formula  system  method  remark  lower bound on the transition state's imaginary frequency [cm-1]
amorphous SiO2 with an areal fluorine density of 4.1 atoms/nm²  etch step (*O)3SiF + HF(g) + HF(g) → (*O)2SiF2 + *OH + HF(g) (HF breaking the Si-O back bond, with a second HF as the proton's relay), at the Si that starts bonded to F at 1.56, O at 1.61, O at 1.62 and O at 1.64 Å, whose 1.64 Å bond breaks, 1.45 nm² cell  r²SCAN+rVV10  one patch of a glass that a learned potential made; one site of one small amorphous model; the surface is metastable, as it has a lower form  610
slab of Si(111) whose top-layer atoms are each capped with one H  etch step (*Si)GeCl3 + HF(g) + H2O(g) → *SiH + GeCl3F(g) + H2O(g) (HF breaking the last Ge-Si back bond, with H2O as the proton's relay), 1.15 nm² cell  r²SCAN+rVV10  -  1123